We ran PBEsol on NaLaTi2O6 (space group P4/mmm, No. 123) ([110] axis strained uniaxially by +0.8%) and found that its energy relative to the unstrained structure is 0.582 meV per atom and its uniaxial stress (+ tensile, − compressive) is 2.051 GPa.
We ran EAM (force field) on Co4Ni (space group Immm) (+2% biaxial strain in the (100) plane) and found that its energy relative to the unstrained structure is 10.97 meV per atom and its average in-plane stress (σxx + σyy)/2 (tensile > 0) is 7.704 GPa.
We ran PET-OMAD-S (machine-learned potential) on Y3Ni2Ag3 (space group P-62m, No. 189) (ε_biax = -2% in the (0001) plane) and found that its energy relative to the unstrained structure is 5.388 meV per atom and its average in-plane stress (σxx + σyy)/2 (tensile > 0) is -2.299 GPa.
We ran PET-MAD-S 1.6 (machine-learned potential) on ScSi2 (space group Cmcm) (+3% shear strain between [010] and [100]) and found that its energy relative to the unstrained structure is 4.695 meV per atom and its tangential stress is 2.919 GPa.
When YCuSnS3 (space group P21/m) (+3% biaxial strain in the (001) plane, other dimensions held) is calculated with r2SCAN, the energy relative to the unstrained structure is 12.37 meV per atom and the average in-plane stress (σxx + σyy)/2 (tensile > 0) is 2.794 GPa.
We ran PET-MAD-S 1.6 (machine-learned potential) on NaSn2As2 (space group R-3m, No. 166) (ε = +1.5% along [1-100], all other strain components zero) and found that its energy relative to the unstrained structure is 1.310 meV per atom and its uniaxial stress (+ tensile, − compressive) is 1.075 GPa.
We ran LDA on Cr3Ge (space group Fm-3m, No. 225) (+1% equibiaxial strain in (111), other strain components zero) (remark: doubtful) and found that its energy relative to the unstrained structure is 4.253 meV per atom and its average in-plane stress (σxx + σyy)/2 (tensile > 0) is 5.753 GPa.
We ran r2SCAN on antiperovskite Ti3InN (+2% equibiaxial strain in (001), other strain components zero) and found that its energy relative to the unstrained structure is 9.663 meV per atom and its average in-plane stress (σxx + σyy)/2 (tensile > 0) is 5.430 GPa.
When Cr3C2 (space group P4/mbm, No. 127) (+1.5% equibiaxial strain in (110), other strain components zero) is calculated with PET-OMAD-S (machine-learned potential), the energy relative to the unstrained structure is 8.347 meV per atom and the average in-plane stress (σxx + σyy)/2 (tensile > 0) is 10.42 GPa.
When MnAgCuAl (space group F-43m, No. 216) (ε_biax = +1% in the (001) plane) is calculated with MACE-MPA-0 (machine-learned potential), the energy relative to the unstrained structure is 0.445 meV per atom and the average in-plane stress (σxx + σyy)/2 (tensile > 0) is 0.515 GPa.
We ran PET-OMat-S (machine-learned potential) on NaLi2AcP2 (space group P-3m1, No. 164) ([0001] axis strained uniaxially by +1.6%) and found that its energy relative to the unstrained structure is 1.192 meV per atom and its uniaxial stress (+ tensile, − compressive) is 1.155 GPa.
When D023 Pd3In ([001] axis strained uniaxially by +1%) is calculated with r2SCAN, the energy relative to the unstrained structure is 0.333 meV per atom and the uniaxial stress (+ tensile, − compressive) is 0.706 GPa.
When Zr2Al3 (space group Fdd2, No. 43) (ε_biax = -2% in the (001) plane) is calculated with PET-MAD-S 1.6 (machine-learned potential), the energy relative to the unstrained structure is 10.71 meV per atom and the average in-plane stress (σxx + σyy)/2 (tensile > 0) is -4.788 GPa.
We ran PET-MAD-S 1.6 (machine-learned potential) on YNi2B2 (space group Fddd, No. 70) (ε = +2% along [001], all other strain components zero) (remark: doubtful: it relaxed to a cell whose proportions differ from the given one's by over 8%) and found that its energy relative to the unstrained structure is 3.078 meV per atom and its uniaxial stress (+ tensile, − compressive) is 3.803 GPa.
We ran Tersoff (force field) on Ge (space group P4_32_12, No. 96) (ε_biax = +0.5% in the (001) plane) and found that its energy relative to the unstrained structure is 0.364 meV per atom and its average in-plane stress (σxx + σyy)/2 (tensile > 0) is 0.532 GPa.
We ran PBEsol on SiO2 (space group Ia-3d, No. 230) (ε_biax = +1.5% in the (111) plane) and found that its energy relative to the unstrained structure is 3.251 meV per atom and its average in-plane stress (σxx + σyy)/2 (tensile > 0) is 2.078 GPa.